| compound | symmetry | case | method | remark | log₁₀(N_vac/N_host) for a trapped He fraction of 0.5 at T = 100 °C | log₁₀(N_vac/N_host) for a trapped He fraction of 0.5 at T = 400 °C | log₁₀(N_vac/N_host) for a trapped He fraction of 0.5 at T = 800 °C |
|---|---|---|---|---|---|---|---|
| OsAl | Pm-3m, #221 | He trapped at a vacancy of Al | r²SCAN+rVV10 on rescaled r²SCAN geometries | not checked against measurements; the lone vacancy reconstructs, with one Os atom moved from its own site to a site of Al | -44.5 | -24.6 | -15.4 |